Computed values

According to r²SCAN+U, Mo15TiY16O48 (space group P-1) has a largest site-resolved magnetic moment of 1.67 Bohr magnetons, a net magnetization of 0.02 T and an E(lowest non-FM order) − E(FM) of -53 meV per magnetic atom.
According to DFT (r2SCAN), NbFeAl (space group Cmcm) has a largest site-resolved magnetic moment of 2.40 Bohr magnetons, a net magnetization of 0.00 T, an absolute DOS spin polarization at EF of 0.00 % and an E(lowest non-FM order) − E(FM) of -16 meV per magnetic atom.